Al(OEt)3 adsorbed on α-cristobalite SiO2(101) with 4.9 single silanols per nm², coverage 0.61 per nm², intact | HSE06-D3//r2SCAN+rVV10 (remark: the same calculation in r2SCAN+rVV10 missed its lab check; counts from the monomer, though the vapour can be largely dimers) | energy of adsorption, negative when adsorption is favorable: -2.14 eV
WOCl4 adsorbed on Si(100)-(2×1), with one OH and one H on each dimer, and every OH on the same side of the row, coverage 0.85 per nm², intact | RPBE-D3//r2SCAN+rVV10 (remark: not checked against measurements; the gap nearly closes, so it's sensitive to the cell and method) | energy of adsorption, negative when adsorption is favorable: -1.01 eV
SiBr₄ adsorbed on the hydroxylated monoclinic HfO₂ (1̄11) surface (2.3 terminal OH/nm² and 2.3 bridging OH/nm²), molecular adsorption, coverage 0.76 nm⁻² | HSE06-D3//r2SCAN+rVV10 (remark: not checked against measurements; partly dissociated, with a bond stretched by over 18%; distant slab atoms move, so it may depend on the cell's size; at best metastable, as a reacted form is lower in r2SCAN+rVV10) | energy of adsorption, negative when adsorption is favorable: -2.07 eV
Hf(OEt)4 adsorbed on amorphous Al2O3 with 7.2 OH per nm², coverage 0.45 per nm², intact | r2SCAN+rVV10 (remark: not checked against measurements; one small patch, and a learned potential made the glass; counts from the monomer, though the vapour can be largely dimers; the surface is metastable, as it has a lower form; a bond of the surface opens) | energy of adsorption, negative when adsorption is favorable: -2.85 eV